DFT results

Pb8S5SeTe2 in P2/m, +3% strain applied along the [001] axis / PET-MAD-S 1.6 (machine-learned potential) / volume: 29.4 Å³ per atom
Tl2CdPbS4 in I-42m / r2SCAN / volume: 26.5 Å³ per atom